Simulation summary

Task: estimate the vdW-DF result for HfZrC2 (P63/mmc).
Answer: computed band gap 0.00 eV

Task: estimate the DSH result for cubic LaAlO3 (Pm-3m).
Answer: spectral reflectance at 589 nm 10.87 %, optical constant n at 589 nm 1.983 and extinction coefficient k at 589 nm 0.000
Measurements on LaAlO3 (R-3c) find a refractive index of 2 (single crystal, at 611 nm).

Task: estimate the rev-vdW-DF2 result for GePoS (P21/m).
Answer: volume per atom 25.3 A^3/atom

Task: estimate the r²SCAN+rVV10 result for L12 TaRh3 (Pm-3m) (remark: doubtful: it includes the strain energy of another functional's geometry).
Answer: formation enthalpy -0.64 eV/atom

Q: What does PET-MAD-S 1.6 (machine-learned potential) give for AlGaN2 (P3m1) (3 + 3 superlattice)?
A: The volume per atom is 10.9 A^3/atom.

Q: What does WC give for Fe2CoPt (I4/mmm)?
A: The electronic density of states near the Fermi level (within about 0.4 eV) is 1.094 states/eV per atom, the spin polarisation near the Fermi level is -32.57 % and the maximum atom-resolved spin moment is 2.697 μ_B.

Q: What does r2SCAN give for Bi2TaVO8 (P2/c) (2 + 2 superlattice)?
A: The formation enthalpy is -2.21 eV/atom.

Q: What does LDA+U give for Sr2MnZnO2S2 (P3m1)?
A: The electron band mass is 0.25 m0.

Task: estimate the PBEsol result for Nb2SiB (P63/mmc).
Answer: formation enthalpy -0.60 eV/atom

Q: What does PBEsol+DMFT give for YPdAsP (P4/nmm)?
A: The maximum PM-phase persistent d-shell moment is 0.048 μ_B, the largest unscreened (instantaneous) d-shell local moment is 0.780 μ_B and the quasiparticle mass renormalisation is 1.023.

Q: What does PBEsol give for LiSmTe2 (R-3m)?
A: The net magnetic moment μ is 1.27 μ_B/atom.

Q: What does r²SCAN+D3(BJ) give for Al2SeSBrCl (Pm) (periodic 2/2 multilayer)?
A: The optical transition energy (median) is 7.886 eV.

Q: What does PBEsol give for BiInAsP (P3m1) (periodic 3/3 multilayer)?
A: The electronic density of states near the Fermi level (within about 0.4 eV) is 0.440 states/eV per atom.

Q: What does r2SCAN give for Hf2Ti2In (Pmmn) (periodic 2/2 multilayer)?
A: The calculated density is 9.380 g/cm3, the average distance from each atom to its closest neighbor is 2.935 angstrom, the unit-cell edge length a is 4.045 angstrom, the b lattice parameter is 15.41 angstrom, the c-axis length is 6.448 angstrom and the average distance from Ti to its 12 nearest neighbors is 3.025 angstrom.

Task: estimate the PBEsol result for BaEuZn4Si3Ge (Cm) (periodic 2/2 multilayer).
Answer: volume per atom 18.9 A^3/atom

Task: estimate the LDA result for SrPtSi2Ge (I4mm).
Answer: electronic density of states near the Fermi level (within about 0.4 eV) 0.299 states/eV per atom

Task: estimate the r2SCAN result for AuZn2 (Fm-3m).
Answer: calculated density 9.993 g/cm3, average distance from each atom to its closest neighbor 2.605 angstrom, unit-cell edge length a 6.017 angstrom and average distance from Zn to its 4 nearest neighbors 2.605 angstrom

Task: estimate the PBEsol+D3(BJ) result for SnGeSe4 (I-4) (1 + 1 superlattice).
Answer: computed band gap 1.44 eV

Task: estimate the LDA result for SmScP2 (R-3m).
Answer: electronic density of states near the Fermi level (within about 0.4 eV) 2.294 states/eV per atom, spin polarisation near the Fermi level 88.82 % and maximum atom-resolved spin moment 5.311 μ_B

Task: estimate the LDA result for La2Ni2SnSiN2 (P4mm) (periodic 1/1 multilayer).
Answer: electronic density of states near the Fermi level (within about 0.4 eV) 0.432 states/eV per atom

Task: estimate the LAK result for Ti2Pt2CuPdAu2 (P-4m2) (1 + 1 superlattice).
Answer: electronic density of states near the Fermi level (within about 0.4 eV) 0.541 states/eV per atom

Q: What does r2SCAN give for CsRbH2Te2 (P21/m) (periodic 2/2 multilayer)?
A: The formation enthalpy is -0.66 eV/atom.

Q: What does PET-OMat-S (machine-learned potential) give for TiCoPdIn (P4/nmm)?
A: The volume per atom is 15.4 A^3/atom.

Q: What does r2SCAN give for Co2Ag (I4/mmm)?
A: The electronic density of states near the Fermi level (within about 0.4 eV) is 0.714 states/eV per atom, the spin polarisation near the Fermi level is -63.02 % and the maximum atom-resolved spin moment is 1.912 μ_B.

Task: estimate the SCAN result for W2SiGe3 (Amm2) (remark: doubtful: it includes the strain energy of another functional's geometry).
Answer: formation enthalpy -0.01 eV/atom

Task: estimate the r²SCAN-L result for HfTiNi3CuGa2 (P3m1) (1 + 1 superlattice).
Answer: electronic density of states near the Fermi level (within about 0.4 eV) 0.547 states/eV per atom

Q: What does r2SCAN give for Ca2MoSeO8 (I-4) (1 + 1 superlattice) (remark: doubtful)?
A: The electron band mass is 5.45 m0.

Task: estimate the r²SCAN+D3(BJ) result for Mg4ZnHgAs4 (P3m1) (periodic 1/1 multilayer).
Answer: electron band mass 0.21 m0

Task: estimate the WC result for Ti2CrCo (P4/mmm).
Answer: computed band gap 0.00 eV

Q: What does r2SCAN give for HfPd2Cu (P4/mmm)?
A: The volume per atom is 15.4 A^3/atom.

Q: What does BLYP give for LiPd2 (Fd-3m)?
A: The electronic density of states near the Fermi level (within about 0.4 eV) is 0.522 states/eV per atom.

Task: estimate the MACE-MPA-0 (machine-learned potential) result for IrPtSi2 (P21/c) (periodic 2/2 multilayer).
Answer: Voigt–Reuss–Hill shear modulus 85.29 GPa, polycrystalline Young's modulus (Hill) 224.9 GPa, Voigt-Reuss-Hill Poisson ratio ν_VRH 0.319, longitudinal wave speed c_L in a polycrystal 5.088 km s⁻¹, polycrystalline shear wave velocity 2.626 km s⁻¹ and Debye temperature from elastic constants 355.8 K